Simulation summary

Q: What does r²SCAN give for vacancy-mediated migration of Sn in cubic AlRu in Pm-3m, No. 221 (replacing aluminum, with an aluminum-site vacancy as its partner) (remark: a structure wasn't relaxed in its final electronic state)?
A: The Bader charge of Sn (in the lowest state) is 0.47 e, the magnetic moment of Sn (in the lowest state) is 0.0 μB, the relaxation volume (in the lowest state) is 5.0 Å³, the shortest Sn-Ru distance (in the lowest state) is 2.61 Å and the shortest Sn-Al distance (in the lowest state) is 2.96 Å.

Q: What does r²SCAN give for the Ca(Sn) defect in tetragonal rutile O2Sn (charge -2, atom: Sn with 6 O at 1.99 to 2.09 Å, 3.2 Å from the defect)?
A: The Bader charge of Sn (ground state) is 2.58 e and the change in the Bader charge of Sn (from the perfect crystal) is 0.00 e.

Q: What does r²SCAN+rVV10 give for one Sn atom on free-standing graphene with a four-atom hole (one C and its three neighbours) (where it lands)?
A: The Bader charge of Sn is 0.96 e, the Hirshfeld moment of Sn is 0.04 μB, the net spin moment is 1 μB and the shortest Sn-C distance is 2.15 Å.

Q: What does r²SCAN give for the F(O)-Sn(Si) complex in α-quartz O2Si in P3_221, No. 154 (charge +1, atom: Sn with 4 O at 1.88 to 2.24 Å, part of the defect)?
A: The Bader charge of Sn (ground state) is 2.49 e.